First-principles data

Within HSE06 on r²SCAN geometries, an In atom (neighbours O at 2.11, 2.14, 2.17, 2.26, 2.28 and 2.61 Å; nearest metal In at 3.22 Å; 4.19 Å from the defect) at an O vacancy (charge +1; the missing O was bonded to 4 In; nearest metals In at 2.2 Å, In at 2.2 Å, In at 2.3 Å, In at 2.7 Å and In at 3.8 Å) in amorphous phase of In-Ga-Zn-O with 4:1:1 cation stoichiometry (remark: a learned potential made the glass; it may ionize in a larger cell; this form is never the stable one in HSE06) is found to have a net s spin on the atom (in its PAW sphere) of 0.007 electrons, a net p spin on the atom (in its PAW sphere) of 0.001 electrons and a net d spin on the atom (in its PAW sphere) of 0.001 electrons. An In atom (neighbours O at 2.10, 2.15, 2.18, 2.27 and 2.33 Å; nearest metal Ga at 2.92 Å; 2.03 Å from the defect) at an O vacancy (charge +1; the missing O was bonded to 2 In and 1 Zn; nearest metals In at 2.0 Å, In at 2.0 Å, Zn at 2.2 Å, Zn at 3.1 Å and Ga at 3.1 Å) in a-InGaZnO4 (low density, 5.24 g/cc) was studied in HSE06 on r²SCAN geometries (remark: a learned potential made the glass; this form is never the stable one in HSE06), where its net s spin on the atom (in its PAW sphere) equals 0.036 electrons, its net p spin on the atom (in its PAW sphere) equals 0.028 electrons and its net d spin on the atom (in its PAW sphere) equals 0.007 electrons. Within LAK on r²SCAN geometries, a Zn atom (neighbours O at 1.93, 1.96, 2.02 and 2.07 Å; nearest metal In at 2.86 Å; 4.72 Å from the defect) at an O vacancy holding one H (charge 0; as H on metal; the missing O was bonded to 2 In and 2 Zn; nearest metals In at 1.8 Å, In at 2.0 Å, In at 2.5 Å, Zn at 2.5 Å and Zn at 2.8 Å) in amorphous phase of In-Ga-Zn-O with 5:1:6 cation stoichiometry (remark: a learned potential made the glass; it may ionize in a larger cell; this form is never the stable one in HSE06) is found to have a net s spin on the atom (in its PAW sphere) of 0.003 electrons, a net p spin on the atom (in its PAW sphere) of 0.002 electrons and a net d spin on the atom (in its PAW sphere) of 0.002 electrons. A Ga atom (neighbours O at 1.81, 1.85, 1.87 and 1.96 Å; nearest metal Ga at 2.80 Å; 4.53 Å from the defect) at an O vacancy (charge +1; the missing O was bonded to 3 Ga; nearest metals Ga at 1.7 Å, Ga at 2.3 Å, Ga at 3.1 Å, Ga at 3.3 Å and Ga at 3.6 Å) in amorphous Ga2O3 was studied in r2SCAN (remark: a learned potential made the glass; this form is never the stable one in HSE06), where its net s spin on the atom (in its PAW sphere) equals 0.002 electrons, its net p spin on the atom (in its PAW sphere) equals 0.004 electrons and its net d spin on the atom (in its PAW sphere) equals 0.002 electrons. An O atom (neighbours Ga at 1.87 Å (which has 3 O), Zn at 1.95 Å (4 O), Zn at 2.07 Å (4 O), In at 2.31 Å (6 O); 3.16 Å from the defect) at an O vacancy (charge +1; the missing O was bonded to 1 Ga and 2 Zn; nearest metals Ga at 1.8 Å, Zn at 2.0 Å, Zn at 2.4 Å, Zn at 3.5 Å and Zn at 3.7 Å) in amorphous In-Ga-Zn oxide (In:Ga:Zn = 1:1:2) was studied in r2SCAN (remark: a learned potential made the glass; this form is never the stable one in HSE06), where its net s spin on the atom (in its PAW sphere) equals 0.005 electrons and its net p spin on the atom (in its PAW sphere) equals 0.051 electrons. Within LAK on r²SCAN geometries, a Zn atom (neighbours O at 1.95, 2.04, 2.10 and 2.28 Å; nearest metal Zn at 2.78 Å; 1.68 Å from the defect) at an O vacancy (charge +1; the missing O was bonded to 1 Ga and 3 Zn; nearest metals Zn at 1.7 Å, Zn at 1.7 Å, Zn at 2.5 Å, Ga at 2.8 Å and Zn at 3.1 Å) in amorphous In-Ga-Zn oxide (In:Ga:Zn = 1:3:6) (remark: a learned potential made the glass; this form is never the stable one in HSE06) is found to have a net s spin on the atom (in its PAW sphere) of 0.046 electrons, a net p spin on the atom (in its PAW sphere) of 0.041 electrons and a net d spin on the atom (in its PAW sphere) of 0.009 electrons. An O atom (neighbours Ga at 1.89 Å (which has 4 O), Zn at 1.95 Å (4 O), Zn at 1.99 Å (4 O); 2.45 Å from the defect) with the most spin in its sphere at interstitial H (charge 0; as H on metal; nearest metals Zn at 1.6 Å, Ga at 2.6 Å, Zn at 3.2 Å, Ga at 3.4 Å and In at 3.4 Å) in amorphous In-Ga-Zn oxide (In:Ga:Zn = 1:2:1) was studied in LAK on r²SCAN geometries (remark: a learned potential made the glass; the structure isn't a minimum in HSE06; this form is never the stable one in HSE06), where its net s spin on the atom (in its PAW sphere) equals 0.009 electrons and its net p spin on the atom (in its PAW sphere) equals 0.252 electrons. Within HSE06 on r²SCAN geometries, a Zn atom (neighbours O at 1.93, 1.95, 1.96 and 2.00 Å; nearest metal Ga at 2.96 Å; 2.84 Å from the defect) at an O vacancy (charge +1; the missing O was bonded to 1 Ga and 2 Zn; nearest metals Ga at 1.8 Å, Zn at 1.9 Å, Zn at 2.6 Å, Zn at 2.8 Å and Zn at 2.9 Å) in a-Ga-Zn-O (cation ratio Ga:Zn = 1:5) (remark: a learned potential made the glass; this form is never the stable one in HSE06) is found to have a net s spin on the atom (in its PAW sphere) of -0.002 electrons, a net p spin on the atom (in its PAW sphere) of -0.002 electrons and a net d spin on the atom (in its PAW sphere) of 0.002 electrons. Within LAK on r²SCAN geometries, an O atom (neighbours Ga at 1.84 Å (which has 3 O), Ga at 1.88 Å (4 O), In at 2.48 Å (6 O); 3.01 Å from the defect) at an O vacancy (charge +1; the missing O was bonded to 1 In and 2 Ga; nearest metals Ga at 1.8 Å, In at 2.3 Å, Ga at 2.6 Å, Ga at 3.4 Å and Ga at 3.8 Å) in amorphous phase of In-Ga-Zn-O with 2:3:1 cation stoichiometry (remark: a learned potential made the glass; this form is never the stable one in HSE06) is found to have a net s spin on the atom (in its PAW sphere) of 0.005 electrons and a net p spin on the atom (in its PAW sphere) of 0.067 electrons. An In atom (neighbours O at 2.14, 2.16, 2.18 and 2.22 Å; nearest metal Zn at 2.96 Å; 2.17 Å from the defect) at an O vacancy (charge +1; the missing O was bonded to 4 In; nearest metals In at 2.1 Å, In at 2.2 Å, In at 2.5 Å, In at 2.6 Å and In at 3.6 Å) in amorphous In-Ga-Zn oxide (In:Ga:Zn = 3:1:1) was studied in r2SCAN (remark: a learned potential made the glass; the structure isn't a minimum in HSE06; this form is never the stable one in HSE06), where its net s spin on the atom (in its PAW sphere) equals 0.050 electrons, its net p spin on the atom (in its PAW sphere) equals 0.036 electrons and its net d spin on the atom (in its PAW sphere) equals 0.008 electrons. An In atom (neighbours O at 2.14, 2.24, 2.25, 2.28, 2.28 and 2.30 Å; nearest metal In at 3.33 Å; 5.19 Å from the defect) at an O vacancy holding one H (charge 0; as H on metal; the missing O was bonded to 2 Ga and 1 Zn; nearest metals Ga at 1.8 Å, Ga at 1.9 Å, Zn at 2.6 Å, Ga at 3.5 Å and Zn at 3.6 Å) in amorphous phase of In-Ga-Zn-O with 1:3:2 cation stoichiometry was studied in HSE06 on r²SCAN geometries (remark: a learned potential made the glass; this form is never the stable one in HSE06), where its net s spin on the atom (in its PAW sphere) equals 0.002 electrons, its net p spin on the atom (in its PAW sphere) equals 0.000 electrons and its net d spin on the atom (in its PAW sphere) equals 0.000 electrons. An In atom (neighbours O at 2.13, 2.20, 2.21, 2.23, 2.23 and 2.25 Å; nearest metal Zn at 3.08 Å; 4.31 Å from the defect) at interstitial H (charge 0; as H on metal; nearest metals Zn at 1.7 Å, In at 2.5 Å, Ga at 2.6 Å, In at 2.7 Å and In at 2.7 Å) in amorphous phase of In-Ga-Zn-O with 2:1:1 cation stoichiometry was studied in LAK on r²SCAN geometries (remark: a learned potential made the glass; this form is never the stable one in HSE06), where its net s spin on the atom (in its PAW sphere) equals -0.002 electrons, its net p spin on the atom (in its PAW sphere) equals -0.001 electrons and its net d spin on the atom (in its PAW sphere) equals 0.001 electrons. Within HSE06 on r²SCAN geometries, a Ga atom (neighbours O at 1.81, 1.82 and 1.91 Å; nearest metal Ga at 3.18 Å; 1.68 Å from the defect) with the most spin in its sphere at an O vacancy (charge +1; the missing O was bonded to 2 In and 1 Ga; nearest metals Ga at 1.7 Å, In at 2.0 Å, In at 2.3 Å, Ga at 3.4 Å and Ga at 3.4 Å) in a-In-Ga-O (cation ratio In:Ga = 1:2) (remark: a learned potential made the glass; this form is never the stable one in HSE06) is found to have a net s spin on the atom (in its PAW sphere) of 0.069 electrons, a net p spin on the atom (in its PAW sphere) of 0.088 electrons and a net d spin on the atom (in its PAW sphere) of 0.011 electrons. An O atom (neighbours Zn at 1.99 Å (which has 4 O), Zn at 2.01 Å (5 O), In at 2.08 Å (6 O), Zn at 2.10 Å (5 O); H at 2.04 Å; 2.04 Å from the defect) at interstitial H (charge 0; as H on metal; nearest metals Zn at 1.7 Å, Zn at 1.9 Å, Zn at 2.7 Å, In at 3.0 Å and Zn at 3.1 Å) in amorphous phase of In-Ga-Zn-O with 3:1:2 cation stoichiometry was studied in LAK on r²SCAN geometries (remark: a learned potential made the glass; the structure isn't a minimum in HSE06; this form is never the stable one in HSE06), where its net s spin on the atom (in its PAW sphere) equals 0.009 electrons and its net p spin on the atom (in its PAW sphere) equals 0.112 electrons. A Zn atom (neighbours O at 1.90, 1.91, 2.04 and 2.06 Å; nearest metal Zn at 2.65 Å; 3.97 Å from the defect) at an O vacancy holding one H (charge 0; as H on metal; the missing O was bonded to 2 Ga and 2 Zn; nearest metals Ga at 1.8 Å, Zn at 2.6 Å, Zn at 2.8 Å, Zn at 3.3 Å and Ga at 3.4 Å) in a-Ga-Zn-O (cation ratio Ga:Zn = 1:2) was studied in LAK on r²SCAN geometries (remark: a learned potential made the glass; this form is never the stable one in HSE06), where its net s spin on the atom (in its PAW sphere) equals 0.001 electrons, its net p spin on the atom (in its PAW sphere) equals 0.001 electrons and its net d spin on the atom (in its PAW sphere) equals 0.002 electrons. Within r2SCAN, an In atom (neighbours O at 2.09, 2.11, 2.13, 2.17 and 2.22 Å; nearest metal Ga at 3.08 Å; 2.53 Å from the defect) at an O vacancy (charge +1; the missing O was bonded to 1 In and 3 Ga; nearest metals Ga at 1.8 Å, Ga at 2.1 Å, Ga at 2.5 Å, In at 2.5 Å and Ga at 3.2 Å) in amorphous phase of In-Ga-Zn-O with 1:4:1 cation stoichiometry (remark: a learned potential made the glass; this form is never the stable one in HSE06) is found to have a net s spin on the atom (in its PAW sphere) of 0.001 electrons, a net p spin on the atom (in its PAW sphere) of -0.001 electrons and a net d spin on the atom (in its PAW sphere) of 0.000 electrons. An In atom (neighbours O at 2.13, 2.16, 2.16 and 2.26 Å; H at 2.32 Å; nearest metal In at 3.20 Å; 2.0 Å from the defect) at an O vacancy holding one H (charge 0; as H on metal; the missing O was bonded to 3 In; nearest metals In at 2.0 Å, In at 2.3 Å, In at 2.5 Å, In at 3.0 Å and In at 3.5 Å) in amorphous phase of In-Ga-Zn-O with 3:2:1 cation stoichiometry was studied in r2SCAN (remark: a learned potential made the glass; it may ionize in a larger cell; this form is never the stable one in HSE06), where its net s spin on the atom (in its PAW sphere) equals 0.053 electrons, its net p spin on the atom (in its PAW sphere) equals 0.028 electrons and its net d spin on the atom (in its PAW sphere) equals 0.004 electrons. Within HSE06 on r²SCAN geometries, an O atom (neighbours In at 2.04 Å (which has 4 O), In at 2.12 Å (5 O), In at 2.22 Å (6 O); 2.57 Å from the defect) at an O vacancy (charge +1; the missing O was bonded to 3 In and 1 Ga; nearest metals Ga at 1.9 Å, In at 2.1 Å, In at 2.4 Å, In at 2.5 Å and In at 3.7 Å) in a-In-Ga-O (cation ratio In:Ga = 3:1) (remark: a learned potential made the glass; this form is never the stable one in HSE06) is found to have a net s spin on the atom (in its PAW sphere) of 0.007 electrons and a net p spin on the atom (in its PAW sphere) of 0.063 electrons. A Zn atom (neighbours O at 1.88, 1.93 and 1.94 Å; nearest metal In at 3.00 Å; 2.14 Å from the defect) at an O vacancy (charge +1; the missing O was bonded to 3 In and 1 Zn; nearest metals In at 2.0 Å, Zn at 2.1 Å, In at 2.2 Å, In at 2.6 Å and Zn at 3.6 Å) in amorphous In-Ga-Zn oxide (In:Ga:Zn = 2:1:2) was studied in LAK on r²SCAN geometries (remark: a learned potential made the glass; this form is never the stable one in HSE06), where its net s spin on the atom (in its PAW sphere) equals 0.002 electrons, its net p spin on the atom (in its PAW sphere) equals 0.008 electrons and its net d spin on the atom (in its PAW sphere) equals 0.010 electrons. Within LAK on r²SCAN geometries, an O atom (neighbours Ga at 1.86 Å (which has 4 O), Ga at 1.88 Å (4 O), Ga at 2.01 Å (4 O); 2.49 Å from the defect) at an O vacancy (charge +1; the missing O was bonded to 3 Ga; nearest metals Ga at 1.8 Å, Ga at 1.9 Å, Ga at 2.7 Å, Ga at 3.4 Å and Zn at 3.4 Å) in a-Ga-Zn-O (cation ratio Ga:Zn = 2:1) (remark: a learned potential made the glass; this form is never the stable one in HSE06) is found to have a net s spin on the atom (in its PAW sphere) of 0.007 electrons and a net p spin on the atom (in its PAW sphere) of 0.036 electrons. Within LAK on r²SCAN geometries, an H atom (neighbours Zn at 1.82 Å (which has 4 O), In at 2.11 Å (5 O), In at 2.16 Å (5 O), In at 2.38 Å (4 O); nearest O at 2.50 and 2.54 Å) at an O vacancy holding one H (charge 0; as H on metal; the missing O was bonded to 3 In and 1 Zn; nearest metals Zn at 2.1 Å, In at 2.1 Å, In at 2.2 Å, In at 2.4 Å and In at 3.4 Å) in a-In-Zn-O (cation ratio In:Zn = 5:1) (remark: a learned potential made the glass; it may ionize in a larger cell; this form is never the stable one in HSE06) is found to have a net s spin on the atom (in its PAW sphere) of 0.006 electrons. Within HSE06 on r²SCAN geometries, a Ga atom (neighbours O at 1.82, 1.88 and 1.90 Å; H at 1.55 Å; nearest metal Ga at 2.96 Å; 1.55 Å from the defect) at an O vacancy holding one H (charge 0; as H on metal; the missing O was bonded to 3 Ga; nearest metals Ga at 1.7 Å, Ga at 1.8 Å, Ga at 2.0 Å, Ga at 3.2 Å and Ga at 3.5 Å) in amorphous Ga-Zn oxide (Ga:Zn = 5:1) (remark: a learned potential made the glass; this form is never the stable one in HSE06) is found to have a net s spin on the atom (in its PAW sphere) of 0.007 electrons, a net p spin on the atom (in its PAW sphere) of 0.016 electrons and a net d spin on the atom (in its PAW sphere) of 0.008 electrons. Within LAK on r²SCAN geometries, an O atom (neighbours Ga at 1.86 Å (which has 4 O), In at 2.12 Å (5 O), In at 2.28 Å (6 O), In at 2.56 Å (6 O); 2.75 Å from the defect) at an O vacancy (charge +1; the missing O was bonded to 2 In and 2 Ga; nearest metals Ga at 2.1 Å, In at 2.2 Å, In at 2.2 Å, Ga at 2.6 Å and Ga at 3.1 Å) in a-In-Ga-O (cation ratio In:Ga = 1:5) (remark: a learned potential made the glass; this form is never the stable one in HSE06) is found to have a net s spin on the atom (in its PAW sphere) of 0.009 electrons and a net p spin on the atom (in its PAW sphere) of 0.044 electrons. A Zn atom (neighbours O at 1.90, 1.91 and 2.06 Å; nearest metal Zn at 2.86 Å; 1.9 Å from the defect) at an O vacancy (charge +1; the missing O was bonded to 1 In and 2 Zn; nearest metals Zn at 1.9 Å, In at 2.0 Å, Zn at 2.9 Å, Zn at 3.3 Å and Zn at 3.4 Å) in a-In-Zn-O (cation ratio In:Zn = 1:2) was studied in LAK on r²SCAN geometries (remark: a learned potential made the glass; it may ionize in a larger cell; this form is never the stable one in HSE06), where its net s spin on the atom (in its PAW sphere) equals 0.022 electrons, its net p spin on the atom (in its PAW sphere) equals 0.030 electrons and its net d spin on the atom (in its PAW sphere) equals 0.015 electrons.